Compound  Space group  Method  Formation enthalpy [eV/atom]
NaSbTe<sub>2</sub>  #160  r2SCAN+D4  -0.51